First-principles data

According to PBEsol on r2SCAN geometries, dissolved W in RuSi in Pm-3m (rich limits set by the pure elements or spontaneous vacancies, ignoring other compounds) (remark: the same calculation in r2SCAN missed its lab check; may not be converged with the cell's size; this route is in doubt) has a Q (V_Ru mechanism, equilibrium, Ru-rich, from the most stable site) of 5.27 eV, an equilibrium E_a for Si-vacancy-assisted diffusion from the ground-state site, Ru-rich of 4.63 eV, an equilibrium E_a for Ru-vacancy-assisted diffusion from the ground-state site, Si-rich of 4.35 eV and a Q (V_Si mechanism, equilibrium, Si-rich, from the most stable site) of 7.39 eV.
At the PBEsol on r2SCAN geometries level, Os solute in ruthenium aluminide in Pm-3m (rich limits set by the pure elements or spontaneous vacancies, ignoring other compounds) (remark: the same calculation in r2SCAN missed its lab check) shows a Q (V_Ru mechanism, equilibrium, Ru-rich, from the most stable site) of 4.44 eV and an equilibrium E_a for Ru-vacancy-assisted diffusion from the ground-state site, Al-rich of 3.19 eV.
According to r²SCAN, Ca solute in RuTi in Pm-3m (rich limits set by the pure elements or spontaneous vacancies, ignoring other compounds) (remark: this method missed its lab check; may not be converged with the cell's size; this route is in doubt) has a Q (V_Ru mechanism, equilibrium, Ru-rich, from the most stable site) of 10.49 eV, an equilibrium E_a for Ti-vacancy-assisted diffusion from the ground-state site, Ru-rich of 4.74 eV, an equilibrium E_a for Ru-vacancy-assisted diffusion from the ground-state site, Ti-rich of 5.40 eV and a Q (V_Ti mechanism, equilibrium, Ti-rich, from the most stable site) of 6.43 eV.
At the optB86b-vdW on r2SCAN geometries level, Ni solute in Ru2Al3 in I4/mmm (rich limits set by the pure elements or spontaneous vacancies, ignoring other compounds) (remark: the same calculation in r2SCAN missed its lab check; this route is in doubt) shows a Q (V_Ru mechanism, equilibrium, Ru-rich, from the most stable site) of 5.31 eV, an equilibrium E_a for Al-vacancy-assisted diffusion from the ground-state site, Ru-rich of 2.75 eV, an equilibrium E_a for Ru-vacancy-assisted diffusion from the ground-state site, Al-rich of 3.64 eV and a Q (V_Al mechanism, equilibrium, Al-rich, from the most stable site) of 6.65 eV.